DFT results

With PBE, we obtain for V_Au⁰ in pyrite-type gold diantimonide (24-atom supercell) a mean outward displacement of first-shell atoms from the defect site of -0.210 Å and a largest host-atom relaxation distance of 0.256 Å.
Calculations on Ir_Si⁰ (next to 6 Ir and 3 Ti) in Ti₃Ir₃GeSi₂ (space group P3, #143) (27-atom supercell) with PBEsol yield a mean outward displacement of first-shell atoms from the defect site of 0.039 Å and a largest host-atom relaxation distance of 0.456 Å.